crystal & symmetry & case & functional & result & experiment \\
\hline
Tl$_2$KCsO$_2$ & P$\bar{1}$ & - & DFT (r2SCAN) & a-axis length 7.195 Å; length of lattice vector b 7.408 Å; c-axis lattice parameter 7.420 Å; theoretical density 6.377 g/cm3; mean NN distance 2.493 Å; shortest interatomic distance 2.336 Å & - \\
CdHgS2 & Cm & under -2.4% of biaxial strain in the (10-10) plane & DFT (PBEsol) & a-axis length 7.389 Å; length of lattice vector b 4.050 Å; c-axis lattice parameter 6.588 Å & - \\
AgCuAs2S2 & Pmn21 & - & DFT (PBE) & a-axis length 3.890 Å; length of lattice vector b 11.88 Å; c-axis lattice parameter 5.697 Å & - \\
edgarbaileyite (Hg$_6$Si$_2$O$_7$) & - & Ge$_{Si}$, 1 out of 4 & DFT (PBEsol) & a-axis length 11.90 Å; length of lattice vector b 7.649 Å; c-axis lattice parameter 6.035 Å; average nearest-neighbor distance at the 4-coordinate dopant site 1.756 Å; volume change per atom 1.439 % & - \\
Al$_6$C$_3$N$_2$ & R$\bar{3}$m & S$_{N}$, 1 out of 6 & DFT (PBE) & a-axis length 3.309 Å; c-axis lattice parameter 41.05 Å; average nearest-neighbor distance at the 4-coordinate dopant site 2.332 Å; volume change per atom 3.430 % & - \\
Ga$_3$InN$_4$ & P3m1 & Pb$_{Ga}$ (site 1 of 3), 1 out of 12 & DFT (PBEsol) & a-axis length 3.300 Å; c-axis lattice parameter 10.84 Å; average nearest-neighbor distance at the 4-coordinate dopant site 2.207 Å; volume change per atom 3.481 % & - \\
NbLi$_3$S$_4$ & P$\bar{4}$3m & - & DFT (r2SCAN) & a-axis length 6.054 Å & - \\
SnNiCuAg & Pmn2$_1$ & - & DFT (PBE) & a-axis length 4.458 Å; length of lattice vector b 4.642 Å; c-axis lattice parameter 5.989 Å; theoretical density 9.345 g/cm3; mean NN distance 2.682 Å; shortest interatomic distance 2.670 Å & - \\
Nb$_2$CAs MAX phase & - & - & DFT (PBEsol) & a-axis length 3.301 Å; c-axis lattice parameter 11.89 Å & a = 3.31, c = 11.9 Å (MAX phase) \\
AlGaP$_2$ & P$\bar{4}$m2 & Hg$_{Ga}$, 1 out of 8 & DFT (PBEsol) & a-axis length 3.873 Å; c-axis lattice parameter 5.471 Å; average nearest-neighbor distance at the 4-coordinate dopant site 2.500 Å; volume change per atom 1.140 % & - \\
Sc$_3$Y$_2$N$_5$ & C2/m & Hf$_{Sc}$ (site 1 of 2), 1 out of 9 & DFT (PBEsol) & a-axis length 10.85 Å; length of lattice vector b 3.276 Å; c-axis lattice parameter 8.042 Å; average nearest-neighbor distance at the 6-coordinate dopant site 2.239 Å; volume change per atom -0.323 % & - \\
GeSi$_5$N$_8$ & I$\bar{4}$ & - & DFT (PBE) & a-axis length 6.539 Å; c-axis lattice parameter 6.587 Å & - \\